Simulation summary

Crystal; Case; Theory; Remark; Result
bare monoclinic HfO2(001); "Si atom (bonded to 3 H and N; one of 2 alike) of intact adsorbed trisilylamine, coverage 0.95 per nm²"; r2SCAN ΔSCF on r2SCAN+rVV10 geometries; "its lab check passed, but had no case like this; the surface is metastable, as it has a lower form; at best metastable, as a reacted form is lower; a bond of the surface opens"; core-level Si 2p3/2 binding energy (from the vacuum level of the adsorbate-free surface, calibrated to one measured line) 106.60 eV
TiN(111), with a full layer of O in the places of the next N, and H on one O in three; "Si atom (in Cl5Si2; bonded to 3 Cl and Si) of the adsorbed product of the step O-H* + Si2Cl6 → O-Si(SiCl3)Cl2* + HCl (SiCl3 = trichlorosilyl), coverage 1.08 per nm²"; r2SCAN ΔSCF on r2SCAN+rVV10 geometries; "its lab check passed, but had no case like this; an idealized termination; the product may have lower forms"; core-level Si 2p3/2 binding energy (from the Fermi level, calibrated to one measured line) 103.21 eV